the gas-phase dissociation CHBrI → CHBr + I by PBE0-D3(BJ)//ωB97X-D3(BJ) (remark: not checked against measurements; a ground state's spin is unsure) → bond dissociation energy at 0 K 2.69 eV
CHF₂CHF(g) dissociating to CHF₂(g) and CHF(g), parent molecule: 1,2,2-trifluoroethyl radical by ωB97M-V//ωB97X-D3(BJ) (remark: not checked against measurements) → bond dissociation energy at 0 K 3.72 eV
gas-phase dissociation TaCl3(NMe2) → TaCl3 + NMe2 by ωB97M-V//ωB97X-D3(BJ) (remark: not checked against measurements; a ground state's spin is unsure; spin-contaminated) → bond dissociation energy at 0 K 3.70 eV
TaO(NH₂)₂(g) dissociating to TaO(NH₂)(g) and NH₂(g) by B2GP-PLYP-D3(BJ)//ωB97X-D3(BJ) (remark: not checked against measurements) → bond dissociation energy at 0 K 4.68 eV
gas-phase dissociation WO2(NMe2) → WO(NMe2) + O by CCSD(T)//ωB97X-D3(BJ) (remark: not checked against measurements) → bond dissociation energy at 0 K 7.56 eV
gas-phase dissociation dmp → (CH3)2NCH2CH2CH + H, parent molecule: 3-dimethylaminopropyl radical by r²SCAN-D4//ωB97X-D3(BJ) (remark: not checked against measurements; a ground state's spin is unsure) → bond dissociation energy at 0 K 4.48 eV
gas-phase bond fission of SiHFI₂ yielding SiFI₂ + H by ωB97M-V//ωB97X-D3(BJ) (remark: not checked against measurements) → bond dissociation energy at 0 K 3.74 eV
the gas-phase dissociation Mo(cod)(CO)3 → Mo(CO)3 + cod, cod: 1,5-cyclooctadiene by PBE0-D3(BJ)//ωB97X-D3(BJ) (remark: not checked against measurements) → bond dissociation energy at 0 K 2.35 eV
gas-phase dissociation MoO2Cl(OEt) → MoO2Cl + OEt by PBE0-D3(BJ)//ωB97X-D3(BJ) (remark: not checked against measurements; a structure keeps a stray imaginary mode) → bond dissociation energy at 0 K 4.07 eV
TeCl(NCO)(g) dissociating to TeCl(g) and NCO(g) by CCSD(T)//ωB97X-D3(BJ) (remark: not checked against measurements) → bond dissociation energy at 0 K 2.51 eV
gas-phase dissociation C2HF3 → CHF=CF + F, parent molecule: trifluoroethylene by r²SCAN-D4//ωB97X-D3(BJ) (remark: not checked against measurements) → bond dissociation energy at 0 K 5.35 eV
gas-phase dissociation Zn(OiPr) → Zn + OiPr by PBE0-D3(BJ)//ωB97X-D3(BJ) (remark: not checked against measurements) → bond dissociation energy at 0 K 1.21 eV
gas-phase bond fission of ReO₂F₂ yielding ReO₂F + F by ωB97M-V//ωB97X-D3(BJ) (remark: not checked against measurements) → bond dissociation energy at 0 K 4.18 eV
CoCl(OH)(g) dissociating to CoCl(g) and OH(g) by ωB97M-V//ωB97X-D3(BJ) (remark: not checked against measurements; unsure, as CCSD(T) disagrees) → bond dissociation energy at 0 K 4.04 eV
gas-phase bond fission of RhBr₃ yielding RhBr₂ + Br by B2GP-PLYP-D3(BJ)//ωB97X-D3(BJ) (remark: not checked against measurements; a ground state's spin is unsure) → bond dissociation energy at 0 K 2.15 eV
gas-phase dissociation GeMe3F → GeMe3 + F by CCSD(T)//ωB97X-D3(BJ) (remark: not checked against measurements) → bond dissociation energy at 0 K 5.83 eV
the gas-phase dissociation MgF2 → MgF + F by B2GP-PLYP-D3(BJ)//ωB97X-D3(BJ) (remark: not checked against measurements) → bond dissociation energy at 0 K 5.92 eV
gas-phase dissociation GaMe3(NMe3) → GaMe2(NMe3) + CH3 by r²SCAN-D4//ωB97X-D3(BJ) (remark: not checked against measurements) → bond dissociation energy at 0 K 3.07 eV
the gas-phase dissociation AgCl(PMe3) → AgCl + PMe3 by B2GP-PLYP-D3(BJ)//ωB97X-D3(BJ) (remark: not checked against measurements) → bond dissociation energy at 0 K 2.01 eV
gas-phase bond fission of SnF(NH₂)₃ yielding Sn(NH₂)₃ + F by PBE0-D3(BJ)//ωB97X-D3(BJ) (remark: not checked against measurements) → bond dissociation energy at 0 K 4.83 eV
TiCl(NH₂)₂(g) dissociating to TiCl(NH₂)(g) and NH₂(g) by PBE0-D3(BJ)//ωB97X-D3(BJ) (remark: not checked against measurements) → bond dissociation energy at 0 K 3.94 eV
gas-phase dissociation Ni(OH)(Me-amd) → Ni(OH) + Me-amd, Me-amd: N,N'-dimethylacetamidinato by ωB97M-V//ωB97X-D3(BJ) (remark: not checked against measurements) → bond dissociation energy at 0 K 3.63 eV
gas-phase dissociation TiF4(NHMe2) → TiF4 + HNMe2 by ωB97M-V//ωB97X-D3(BJ) (remark: not checked against measurements) → bond dissociation energy at 0 K 0.95 eV
gas-phase dissociation AlCl2(NHMe) → AlCl(NHMe) + Cl by B2GP-PLYP-D3(BJ)//ωB97X-D3(BJ) (remark: not checked against measurements) → bond dissociation energy at 0 K 5.04 eV
gas-phase bond fission of CFClBr yielding CFCl + Br by PBE0-D3(BJ)//ωB97X-D3(BJ) (remark: not checked against measurements) → bond dissociation energy at 0 K 2.14 eV
gas-phase bond fission of CoH₂F yielding CoH₂ + F by CCSD(T)//ωB97X-D3(BJ) (remark: not checked against measurements; some of this molecule's thresholds have a large triples correction; a ground state's spin is unsure; a species has a lower, rearranged form) → bond dissociation energy at 0 K 3.59 eV
gas-phase dissociation SbMe2(iPr) → SbMe2 + iPr by CCSD(T)//ωB97X-D3(BJ) (remark: not checked against measurements) → bond dissociation energy at 0 K 2.28 eV
CoF(NH₂)(g) dissociating to CoF(g) and NH₂(g) by CCSD(T)//ωB97X-D3(BJ) (remark: not checked against measurements; a ground state's spin is unsure) → bond dissociation energy at 0 K 3.71 eV
gas-phase bond fission of PbI₂ yielding PbI + I by B2GP-PLYP-D3(BJ)//ωB97X-D3(BJ) (remark: not checked against measurements) → bond dissociation energy at 0 K 2.38 eV
Mo(CO)₃(NH₃)(g) dissociating to Mo(CO)₃(g) and NH₃(g) by PBE0-D3(BJ)//ωB97X-D3(BJ) (remark: not checked against measurements) → bond dissociation energy at 0 K 1.29 eV
the gas-phase dissociation RuH(CO)4 → Ru(CO)4 + H by B2GP-PLYP-D3(BJ)//ωB97X-D3(BJ) (remark: not checked against measurements) → bond dissociation energy at 0 K 2.12 eV
gas-phase dissociation Ti(NH2)2(NMe2)2 → Ti(NH2)2(NMe2) + NMe2 by B2GP-PLYP-D3(BJ)//ωB97X-D3(BJ) (remark: not checked against measurements) → bond dissociation energy at 0 K 3.44 eV